Relaxed structures from a DFT study of these cases:
- an O vacancy with added Cl near the interface of monoclinic HfO2(001) on amorphous SiO2
- an O vacancy near the interface of monoclinic HfO2(001) on amorphous SiO2

They can include metastable forms and reference structures, such as a clean host or a free molecule. Learned potentials proposed many of the starting structures, and made any amorphous part.

A periodic cell (ClHf50O177Si39, net moment 1 μB), relaxed in HSE06:
267
Lattice="11.4649 0 0 0.1224 11.5557 0 0 0 26.6217" pbc="T T T"
O 0.531 4.083 0.047
O 10.517 1.829 0.094
O 2.906 8.657 0.103
O 7.964 8.825 0.077
O 3.472 11.333 0.074
O 1.216 6.736 0.239
O 6.193 4.161 0.295
O 2.803 2.308 0.504
O 9.65 5.315 0.498
O 0.612 9.314 0.53
O 7.48 0.264 0.606
O 5.486 7.026 0.74
Hf 5.714 11.409 0.65
Hf 3.579 6.797 0.949
Hf 10.019 9.022 0.967
Hf 0.804 2.246 1.208
Hf 7.787 4.502 1.24
Hf 9.147 0.797 1.395
Hf 4.757 3.209 1.379
Hf 2.431 10.122 1.548
Hf 0.147 5.593 1.579
O 3.643 4.919 1.747
Hf 6.848 8.005 1.658
O 1.213 0.329 1.764
O 8.339 2.698 1.801
O 5.88 9.746 1.868
O 10.653 7.365 2.001
O 5.499 1.468 2.352
O 10.155 10.705 2.398
O 0.934 3.791 2.528
O 7.77 6.187 2.451
O 3.308 8.374 2.566
O 10.845 1.763 2.726
O 8.641 8.687 2.707
O 6.332 4.04 2.811
O 1.693 6.285 2.821
O 3.887 10.987 2.757
O 3.583 2.883 3.214
O 10.342 5.132 3.213
O 8.168 0.574 3.27
O 1.283 9.768 3.276
O 5.912 7.606 3.468
Hf 0.245 0.027 3.647
Hf 7.18 2.313 3.668
Hf 2.655 4.645 3.68
Hf 9.524 6.991 3.704
Hf 4.863 9.373 3.721
Hf 4.003 1.078 4.006
Hf 10.889 3.373 4.139
Hf 1.79 7.953 4.123
Hf 8.704 10.32 4.088
Hf 6.35 5.719 4.158
O 1.966 0.838 4.378
O 6.689 10.043 4.444
O 8.885 3.062 4.493
O 4.353 5.436 4.455
O 11.25 7.583 4.567
O 5.895 1.349 5.017
O 10.58 10.582 5.046
O 1.334 3.676 5.072
O 8.248 5.964 5.101
O 3.672 8.29 5.144
O 11.184 1.497 5.327
O 4.405 10.757 5.309
O 6.64 3.82 5.361
O 2.103 6.116 5.394
O 8.988 8.422 5.365
O 3.63 2.075 5.881
O 10.53 4.425 5.928
O 1.395 8.984 5.922
O 8.315 11.335 5.904
O 5.994 6.655 6.023
Hf 1.628 1.778 6.261
Hf 8.517 4.092 6.323
Hf 3.966 6.432 6.343
Hf 10.883 8.664 6.346
Hf 6.317 10.993 6.254
Hf 9.931 0.447 6.707
Hf 5.352 2.798 6.681
Hf 3.132 9.705 6.725
Hf 0.802 5.114 6.753
Hf 7.735 7.397 6.782
O 2.126 11.47 6.991
O 9.006 2.265 7.109
O 4.414 4.593 7.086
O 6.782 9.187 7.117
O 11.362 6.912 7.241
O 6.251 1.091 7.625
O 1.67 3.406 7.659
O 8.607 5.704 7.74
O 4.039 8.018 7.747
O 10.928 10.322 7.654
O 0.123 1.332 7.942
O 4.83 10.569 7.856
O 7.066 3.664 7.961
O 2.494 5.968 8.004
O 9.391 8.249 8.048
O 8.859 0.108 8.524
O 4.331 2.505 8.496
O 2.058 9.372 8.521
O 11.164 4.759 8.564
O 6.71 7.091 8.656
Hf 7.937 1.907 8.882
Hf 3.406 4.3 8.897
Hf 5.719 8.866 8.934
Hf 1.092 11.152 8.863
Hf 10.266 6.571 9.07
Hf 4.802 0.622 9.199
Hf 0.118 2.962 9.298
Hf 7.172 5.258 9.394
Hf 2.522 7.603 9.442
Hf 9.416 9.878 9.431
O 2.736 0.422 9.517
O 9.651 2.506 9.81
O 5.159 4.96 9.797
O 7.419 9.556 9.807
O 0.583 7.066 9.955
O 6.637 0.892 10.235
O 2.023 3.305 10.192
O 11.328 10.181 10.23
O 9.016 5.402 10.348
O 4.476 7.764 10.336
O 5.057 10.389 10.397
O 7.365 3.345 10.511
O 0.476 1.091 10.595
O 2.912 5.647 10.631
O 9.766 7.941 10.735
O 4.375 1.697 10.964
O 2.215 8.75 11.131
Hf 2.415 1.558 11.169
O 11.278 3.92 11.204
O 9.021 10.96 11.199
O 6.785 6.208 11.467
Hf 9.229 3.64 11.562
Hf 4.801 5.938 11.59
Hf 0.174 8.241 11.745
Hf 7.06 10.416 11.683
Hf 6.161 2.241 11.778
Hf 4.1 9.315 11.838
Hf 10.808 11.543 11.938
Hf 1.526 4.703 11.984
O 5.048 3.954 12.411
Hf 8.441 7.067 12.459
Cl 2.555 11.148 12.513
O 1.529 6.847 12.644
O 7.77 8.864 12.602
O 9.563 1.739 12.701
O 2.549 2.99 12.728
O 11.019 9.778 12.724
O 7.177 0.707 12.883
O 7.573 3.132 13.043
O 4.109 7.582 12.984
O 9.389 4.926 13.058
O 5.311 10.647 13.088
O 10.51 7.042 13.229
O 3.317 5.297 13.325
O 4.788 1.774 13.502
Si 3.962 3.336 13.494
Si 8.216 1.762 13.625
O 0.508 4.757 13.649
Si 2.804 6.82 13.637
O 0.156 0.586 13.653
Si 10.61 5.53 13.941
Si 4.937 0.26 14.208
O 7.903 6.699 14.355
O 1.411 9.762 14.489
Si 0.509 11.129 14.843
O 3.725 11.517 15.034
O 3.865 3.503 15.062
O 2.458 7.398 15.101
O 8.156 1.721 15.25
O 6.047 0.332 15.366
O 10.401 5.25 15.52
O 10.572 10.627 15.481
O 9.296 8.363 15.74
Si 1.791 8.762 15.699
Si 8.137 7.237 15.84
O 1.268 0.221 16.068
Si 6.849 1.432 16.225
O 6.769 7.825 16.436
Si 10.42 9.292 16.373
Si 2.878 11.21 16.363
O 5.966 2.79 16.473
Si 4.554 3.613 16.503
O 0.399 8.534 16.464
O 2.83 9.601 16.619
O 4.652 5.199 16.786
O 8.626 6.187 17.007
Si 10.072 5.471 17.087
O 3.486 3.013 17.544
O 3.399 0.384 17.64
O 7.187 0.77 17.658
O 11.278 6.374 17.672
O 4.54 7.724 17.663
Si 6.066 8.292 17.794
O 9.973 9.713 17.842
Si 4.062 6.194 17.933
O 6.364 9.869 17.892
O 2.456 6.12 18.074
O 10.009 4.235 18.163
Si 3.029 1.753 18.425
O 1.45 1.767 18.718
Si 6.997 11.111 18.713
Si 0.995 6.26 18.762
O 10.771 0.239 19.221
O 6.609 7.638 19.185
Si 9.958 10.477 19.242
O 4.805 5.689 19.279
O 8.39 10.816 19.505
O 0.621 4.954 19.649
Si 10.671 4.151 19.671
O 0.973 7.587 19.659
Si 0.337 1.332 19.811
O 3.888 1.805 19.775
O 5.844 11.441 19.784
Si 6.052 6.384 20.034
O 10.925 2.637 20.137
O 7.268 5.359 20.264
O 10.62 9.466 20.322
O 1.806 9.904 20.482
Si 0.609 8.803 20.619
Si 4.747 0.788 20.681
O 9.721 4.798 20.813
O 1.118 0.791 21.135
Si 8.268 4.957 21.47
O 5.446 6.796 21.485
Si 2.177 11.079 21.55
O 3.76 11.458 21.497
O 5.771 1.662 21.557
O 5.208 4.169 22.008
O 7.726 3.538 22.093
O 0.567 8.316 22.16
Si 6.229 2.964 22.369
Si 5.032 5.68 22.576
O 8.262 6.151 22.593
O 1.73 10.51 23.017
O 3.545 5.817 23.122
Si 0.762 9.256 23.453
O 6.017 5.835 23.848
O 6.089 2.47 23.912
Si 7.419 6.599 23.924
O 10.803 9.777 23.979
O 7.154 8.166 24.202
O 10.17 0.678 24.318
O 11.228 2.985 24.411
O 1.742 4.623 24.375
O 8.309 10.407 24.48
O 3.556 1.444 24.582
Si 3.235 5.164 24.576
O 1.367 8.364 24.64
O 10.765 5.518 24.744
Si 9.834 10.752 24.798
Si 4.835 2.435 24.904
O 4.18 3.897 24.953
Si 0.348 4.347 25.058
Si 11.112 1.607 25.196
O 8.204 6.034 25.223
Si 7.301 9.399 25.262
O 1.154 1.09 25.66
O 3.454 6.22 25.716
Si 9.72 6.224 25.747
O 5.976 10.188 25.694
Si 2.787 1.107 25.971
O 10.182 7.723 26.008
Si 1.407 8.213 26.23
O 5.235 1.831 26.37
O 9.991 10.763 26.416

A periodic cell (ClHf50O177Si39, net moment 1 μB), relaxed in HSE06:
267
Lattice="11.4649 0 0 0.1224 11.5557 0 0 0 26.6217" pbc="T T T"
O 10.508 1.856 0.122
O 0.53 4.101 0.067
O 2.909 8.66 0.146
O 7.96 8.834 0.097
O 3.465 11.342 0.093
O 1.192 6.76 0.239
O 6.196 4.16 0.286
O 2.804 2.319 0.509
O 9.66 5.344 0.515
O 0.616 9.341 0.548
O 7.49 0.277 0.623
Hf 5.726 11.426 0.64
O 5.461 7.028 0.815
Hf 3.548 6.801 1.014
Hf 10.02 9.046 0.987
Hf 0.804 2.266 1.227
Hf 7.781 4.526 1.239
Hf 9.149 0.821 1.421
Hf 4.756 3.213 1.362
Hf 0.144 5.616 1.591
Hf 2.434 10.14 1.578
Hf 6.839 8.032 1.679
O 1.22 0.354 1.791
O 8.337 2.723 1.807
O 3.64 4.905 1.762
O 5.863 9.772 1.878
O 10.654 7.391 2.015
O 5.5 1.487 2.34
O 10.156 10.729 2.423
O 0.933 3.816 2.541
O 7.77 6.212 2.454
O 3.314 8.405 2.608
O 10.848 1.785 2.747
O 8.639 8.716 2.731
O 6.327 4.069 2.802
O 1.727 6.317 2.802
O 3.876 11.005 2.801
O 3.581 2.89 3.224
O 10.356 5.165 3.235
O 8.176 0.606 3.299
O 1.272 9.787 3.291
O 5.936 7.649 3.511
Hf 0.243 0.048 3.67
Hf 7.172 2.345 3.669
Hf 2.66 4.657 3.685
Hf 9.525 7.02 3.72
Hf 4.869 9.403 3.755
Hf 3.998 1.099 4.026
Hf 1.795 7.978 4.142
Hf 8.705 10.35 4.117
Hf 10.89 3.397 4.153
Hf 6.35 5.74 4.158
O 1.962 0.844 4.412
O 4.349 5.48 4.444
O 8.881 3.1 4.486
O 6.692 10.095 4.457
O 11.252 7.616 4.582
O 5.893 1.374 5.023
O 1.335 3.698 5.081
O 8.243 5.992 5.098
O 10.585 10.608 5.085
O 3.676 8.314 5.176
O 6.628 3.84 5.345
O 11.181 1.523 5.352
O 2.097 6.145 5.384
O 8.991 8.45 5.394
O 4.411 10.774 5.361
O 3.622 2.09 5.889
O 10.525 4.447 5.941
O 1.399 9.024 5.935
O 5.994 6.652 6.049
O 8.323 11.339 5.955
Hf 1.624 1.797 6.283
Hf 8.505 4.12 6.314
Hf 3.963 6.455 6.345
Hf 6.322 11.015 6.289
Hf 10.886 8.706 6.363
Hf 5.35 2.809 6.679
Hf 0.797 5.154 6.745
Hf 9.938 0.479 6.751
Hf 7.723 7.426 6.793
Hf 3.132 9.725 6.761
O 2.143 11.498 7.046
O 8.992 2.286 7.096
O 4.372 4.591 7.05
O 6.747 9.2 7.115
O 11.356 6.956 7.244
O 6.24 1.109 7.636
O 1.654 3.444 7.658
O 8.599 5.734 7.721
O 10.936 10.334 7.72
O 4.038 8.031 7.784
O 7.044 3.695 7.926
O 4.826 10.578 7.941
O 0.138 1.35 7.966
O 2.48 6.014 7.981
O 9.386 8.286 8.102
O 4.31 2.495 8.498
O 2.038 9.379 8.537
O 8.922 0.169 8.598
O 11.191 4.84 8.568
O 6.723 7.144 8.679
Hf 7.933 1.968 8.892
Hf 3.389 4.321 8.871
Hf 1.098 11.162 8.903
Hf 5.724 8.9 8.981
Hf 10.285 6.624 9.081
Hf 4.805 0.647 9.24
Hf 0.11 3.022 9.299
Hf 7.166 5.281 9.363
Hf 2.553 7.612 9.449
Hf 9.415 9.909 9.481
O 2.742 0.365 9.596
O 5.153 5.006 9.708
O 9.645 2.607 9.773
O 7.418 9.68 9.774
O 0.561 7.21 9.995
O 6.69 0.881 10.198
O 2.024 3.333 10.19
O 9.008 5.509 10.294
O 4.47 7.854 10.399
O 11.341 10.228 10.375
O 7.362 3.384 10.483
O 2.902 5.681 10.535
O 0.46 1.187 10.601
O 5.087 10.317 10.582
O 9.766 8.063 10.862
O 4.375 1.707 10.963
O 2.199 8.87 11.13
Hf 2.454 1.612 11.185
O 11.249 4 11.161
O 9.057 10.977 11.296
Hf 9.186 3.783 11.533
O 6.792 6.201 11.457
Hf 4.793 5.896 11.553
Hf 7.001 10.684 11.652
Hf 6.177 2.206 11.838
Hf 0.221 8.307 11.812
Hf 10.654 0.203 11.886
Hf 1.515 4.726 11.966
Hf 3.93 9.306 12.008
O 5.049 3.949 12.325
Hf 8.342 7.2 12.435
O 7.378 8.882 12.423
O 9.517 1.928 12.51
O 1.543 6.779 12.482
Cl 2.39 11.306 12.678
O 2.524 3.006 12.761
O 4.252 7.475 12.896
O 7.306 0.742 12.966
O 9.361 5.132 12.999
O 11.356 10.007 13.041
O 7.579 3.234 13.077
O 3.312 5.3 13.159
O 5.181 10.646 13.167
O 10.557 7.217 13.283
O 4.756 1.824 13.528
Si 3.95 3.473 13.456
Si 8.279 1.883 13.626
O 0.44 4.808 13.595
Si 2.804 6.91 13.569
O 11.104 0.771 13.771
O 2.342 8.682 13.8
Si 10.599 5.663 13.92
Si 4.888 0.319 14.229
O 7.953 6.886 14.375
Si 11.445 10.924 14.457
O 4.043 3.754 15.003
O 3.584 0.091 15.129
O 2.546 6.812 15.204
O 6.074 0.35 15.315
O 8.216 1.788 15.255
Si 2.017 8.354 15.39
O 10.232 10.39 15.36
O 1.239 11.03 15.449
O 10.422 5.367 15.505
O 0.457 8.415 15.806
Si 8.083 7.146 15.943
Si 2.694 10.932 16.125
Si 6.892 1.425 16.188
O 9.272 8.202 16.216
Si 10.544 9.127 16.326
O 2.909 9.338 16.305
O 5.987 2.748 16.491
Si 4.551 3.517 16.497
O 6.691 7.698 16.5
O 8.496 5.935 16.974
O 4.624 4.994 17.114
Si 10.037 5.447 17.075
O 3.39 2.649 17.202
O 2.714 0.079 17.55
O 7.22 0.706 17.599
O 11.157 6.451 17.725
O 4.44 7.636 17.655
Si 5.94 8.257 17.794
O 10.726 9.684 17.812
O 6.215 9.85 17.798
Si 3.957 6.132 18.044
O 10.069 4.179 18.119
O 2.348 6.053 18.08
Si 2.865 1.538 18.228
Si 7.055 10.996 18.589
O 1.393 1.897 18.762
Si 0.91 6.266 18.787
Si 10.144 10.403 19.13
O 8.526 10.52 19.101
O 6.467 7.719 19.24
O 10.756 0.277 19.276
O 3.962 1.467 19.391
O 4.608 5.828 19.493
Si 10.621 4.139 19.673
O 0.543 4.979 19.693
O 0.988 7.587 19.682
O 6.09 11.352 19.841
Si 0.323 1.372 19.86
Si 5.938 6.484 20.131
O 10.884 2.652 20.221
O 7.153 5.44 20.276
O 10.647 9.461 20.348
Si 4.811 0.7 20.519
O 1.831 9.903 20.474
Si 0.638 8.803 20.643
O 9.606 4.812 20.737
O 1.169 0.804 21.132
O 5.646 1.791 21.346
Si 8.178 4.981 21.438
O 3.821 11.437 21.405
Si 2.232 11.083 21.522
O 5.451 6.901 21.622
O 7.634 3.552 22.032
O 5.134 4.247 22.024
O 0.608 8.335 22.188
Si 6.126 2.995 22.28
O 8.229 6.137 22.601
Si 5.008 5.738 22.654
O 1.805 10.526 23.003
O 3.527 5.891 23.205
Si 0.818 9.295 23.465
O 5.99 2.398 23.79
O 6.013 5.817 23.917
Si 7.412 6.591 23.945
O 10.867 9.836 23.993
O 7.151 8.159 24.22
O 10.144 0.709 24.345
O 11.207 3.007 24.436
O 1.744 4.609 24.396
O 8.342 10.38 24.482
O 3.507 1.435 24.581
Si 3.227 5.163 24.624
O 1.409 8.407 24.662
O 10.78 5.55 24.761
Si 9.854 10.765 24.813
Si 4.802 2.411 24.862
O 4.183 3.887 24.94
Si 0.344 4.364 25.078
Si 11.093 1.63 25.221
O 8.217 6.039 25.239
Si 7.315 9.397 25.269
O 1.132 1.103 25.689
O 5.995 10.205 25.688
O 3.445 6.179 25.798
Si 9.73 6.252 25.762
Si 2.768 1.11 25.985
O 10.177 7.758 26.015
Si 1.412 8.24 26.25
O 5.238 1.827 26.328
O 9.998 10.78 26.433

A periodic cell (ClHf50O177Si39, charge -1), relaxed in HSE06:
267
Lattice="11.4649 0 0 0.1224 11.5557 0 0 0 26.6217" pbc="T T T"
O 10.515 1.836 0.094
O 0.527 4.093 0.052
O 2.899 8.667 0.103
O 7.962 8.828 0.079
O 3.471 11.342 0.065
O 1.211 6.742 0.239
O 6.2 4.176 0.296
O 2.795 2.318 0.501
O 9.645 5.327 0.496
O 0.606 9.322 0.534
O 7.475 0.274 0.602
O 5.479 7.044 0.74
Hf 5.708 11.421 0.671
Hf 3.573 6.811 0.962
Hf 10.014 9.031 0.979
Hf 0.799 2.256 1.217
Hf 7.789 4.511 1.252
Hf 9.14 0.805 1.402
Hf 4.762 3.225 1.388
Hf 0.144 5.604 1.592
Hf 2.428 10.133 1.552
O 3.644 4.931 1.743
Hf 6.847 8.008 1.67
O 1.208 0.337 1.755
O 8.341 2.705 1.799
O 5.895 9.757 1.874
O 10.648 7.374 2.002
O 5.499 1.475 2.342
O 10.152 10.711 2.393
O 0.933 3.8 2.531
O 7.768 6.196 2.456
O 3.308 8.385 2.564
O 10.84 1.772 2.723
O 8.64 8.693 2.713
O 3.897 11.001 2.732
O 6.331 4.048 2.813
O 1.696 6.296 2.819
O 3.593 2.901 3.215
O 10.337 5.143 3.212
O 8.163 0.581 3.267
O 1.287 9.782 3.277
O 5.907 7.614 3.47
Hf 0.243 0.04 3.651
Hf 7.182 2.325 3.68
Hf 2.659 4.66 3.693
Hf 9.518 7.002 3.723
Hf 4.863 9.387 3.724
Hf 4.004 1.087 4.008
Hf 10.888 3.385 4.149
Hf 1.79 7.964 4.138
Hf 8.701 10.329 4.102
Hf 6.35 5.732 4.18
O 1.963 0.861 4.358
O 8.884 3.076 4.492
O 4.353 5.453 4.456
O 6.69 10.034 4.456
O 11.248 7.59 4.568
O 5.891 1.371 5.005
O 10.581 10.597 5.039
O 1.336 3.692 5.071
O 8.248 5.98 5.107
O 3.676 8.306 5.144
O 11.184 1.514 5.317
O 4.402 10.775 5.28
O 6.642 3.84 5.361
O 2.104 6.132 5.395
O 8.989 8.436 5.377
O 3.626 2.08 5.876
O 10.528 4.442 5.924
O 1.394 8.98 5.924
O 8.314 11.353 5.898
O 5.994 6.673 6.041
Hf 1.626 1.785 6.264
Hf 8.513 4.115 6.335
Hf 6.313 10.987 6.272
Hf 3.962 6.456 6.367
Hf 10.883 8.671 6.358
Hf 9.924 0.47 6.705
Hf 5.347 2.817 6.682
Hf 3.147 9.715 6.736
Hf 0.803 5.125 6.764
Hf 7.715 7.442 6.832
O 2.098 11.467 6.952
O 8.996 2.284 7.102
O 4.406 4.612 7.078
O 6.811 9.222 7.167
O 11.365 6.923 7.252
O 6.252 1.108 7.605
O 10.917 10.337 7.642
O 1.663 3.41 7.654
O 8.601 5.717 7.755
O 4.028 8.03 7.758
O 4.824 10.595 7.794
O 0.108 1.345 7.926
O 7.059 3.679 7.957
O 2.48 5.966 8.005
O 9.401 8.259 8.064
O 8.872 0.137 8.518
O 4.334 2.537 8.479
O 2.051 9.396 8.515
O 11.146 4.756 8.556
O 6.735 7.12 8.716
Hf 1.081 11.164 8.848
Hf 7.906 1.911 8.881
Hf 3.398 4.307 8.904
Hf 10.258 6.574 9.085
Hf 5.71 8.898 9.084
Hf 4.763 0.625 9.17
Hf 0.103 2.962 9.294
O 2.67 0.558 9.426
Hf 7.17 5.266 9.406
Hf 2.508 7.62 9.443
Hf 9.414 9.912 9.429
O 9.633 2.515 9.803
O 5.16 4.968 9.779
O 7.429 9.68 9.808
O 0.576 7.02 9.973
O 6.599 0.895 10.21
O 1.995 3.319 10.189
O 11.341 10.181 10.221
O 4.418 7.693 10.321
O 4.72 10.44 10.254
O 9.017 5.404 10.376
O 7.353 3.335 10.509
O 0.449 1.102 10.596
O 2.91 5.613 10.645
O 9.766 7.928 10.748
O 4.349 1.713 10.944
O 2.191 8.714 11.127
Hf 2.398 1.561 11.158
O 11.258 3.918 11.205
O 9.06 10.965 11.2
O 6.798 6.166 11.477
Hf 9.214 3.616 11.56
Hf 4.805 5.936 11.578
Hf 0.199 8.222 11.745
Hf 6.142 2.203 11.764
Hf 4.176 9.3 11.811
Hf 7.132 10.292 11.792
Hf 10.83 11.527 11.939
Hf 1.511 4.692 11.967
O 5.052 3.945 12.394
Hf 8.476 6.997 12.452
Cl 2.562 11.129 12.462
O 9.568 1.726 12.708
O 2.538 2.99 12.716
O 1.539 6.815 12.667
O 7.924 8.833 12.722
O 11.055 9.762 12.728
O 7.173 0.681 12.891
O 7.565 3.109 13.03
O 4.128 7.541 12.982
O 9.39 4.897 13.073
O 5.33 10.627 13.081
O 10.527 7.002 13.239
O 3.324 5.255 13.349
O 4.778 1.766 13.481
Si 3.945 3.372 13.475
Si 8.211 1.743 13.614
Si 2.827 6.792 13.637
O 0.168 0.578 13.666
O 0.515 4.711 13.661
Si 10.625 5.491 13.947
Si 4.934 0.26 14.181
O 7.911 6.645 14.363
O 1.44 9.743 14.487
Si 0.524 11.101 14.832
O 3.722 11.502 15.008
O 3.868 3.464 15.057
O 2.492 7.375 15.107
O 8.152 1.709 15.245
O 6.027 0.329 15.363
O 10.416 5.225 15.534
O 10.589 10.584 15.471
Si 1.822 8.741 15.692
Si 8.149 7.198 15.836
O 9.325 8.309 15.757
O 1.27 0.19 16.074
Si 6.845 1.422 16.212
Si 2.889 11.194 16.343
O 6.79 7.813 16.435
Si 10.448 9.253 16.366
O 5.97 2.783 16.484
Si 4.554 3.597 16.492
O 0.432 8.506 16.464
O 2.857 9.586 16.615
O 4.646 5.186 16.772
O 8.621 6.149 17.015
Si 10.073 5.448 17.092
O 3.489 3.01 17.546
O 3.411 0.377 17.62
O 7.188 0.756 17.647
O 11.266 6.364 17.691
O 4.548 7.706 17.653
Si 6.074 8.277 17.784
O 10.003 9.69 17.836
Si 4.063 6.179 17.921
O 6.36 9.855 17.89
O 2.456 6.112 18.076
O 10.02 4.212 18.172
Si 3.036 1.739 18.41
O 1.457 1.754 18.712
Si 7.002 11.099 18.701
Si 0.995 6.25 18.766
O 10.777 0.231 19.218
O 6.611 7.626 19.18
Si 9.971 10.463 19.228
O 4.809 5.673 19.266
O 8.401 10.797 19.484
Si 10.678 4.138 19.679
O 0.627 4.944 19.658
O 0.98 7.574 19.669
Si 0.347 1.321 19.807
O 3.893 1.785 19.765
O 5.863 11.432 19.787
Si 6.051 6.372 20.026
O 10.939 2.626 20.147
O 7.268 5.351 20.262
O 10.629 9.46 20.32
O 1.817 9.892 20.482
Si 0.615 8.795 20.622
Si 4.757 0.779 20.675
O 9.722 4.786 20.818
O 1.13 0.78 21.13
Si 8.267 4.957 21.471
O 5.438 6.79 21.473
Si 2.189 11.069 21.548
O 3.773 11.446 21.493
O 5.772 1.665 21.55
O 5.202 4.169 22.007
O 7.721 3.542 22.099
O 0.569 8.316 22.165
Si 6.223 2.966 22.371
Si 5.029 5.681 22.576
O 8.26 6.162 22.583
O 1.74 10.505 23.015
O 3.544 5.826 23.125
Si 0.76 9.261 23.456
O 6.021 5.842 23.838
O 6.082 2.47 23.911
Si 7.42 6.612 23.919
O 10.801 9.793 23.967
O 7.148 8.176 24.201
O 10.163 0.689 24.32
O 11.227 2.994 24.414
O 1.743 4.63 24.38
O 8.307 10.409 24.48
O 3.551 1.46 24.582
Si 3.233 5.177 24.584
O 1.359 8.371 24.645
O 10.767 5.527 24.745
Si 9.831 10.76 24.8
Si 4.831 2.446 24.91
O 4.186 3.912 24.947
Si 0.348 4.356 25.066
Si 11.109 1.614 25.2
O 8.211 6.045 25.21
Si 7.296 9.408 25.271
O 1.151 1.091 25.647
O 3.452 6.234 25.72
Si 9.722 6.236 25.748
O 5.973 10.199 25.7
Si 2.781 1.117 25.972
O 10.182 7.736 26.004
Si 1.399 8.221 26.237
O 5.232 1.846 26.373
O 9.99 10.767 26.413
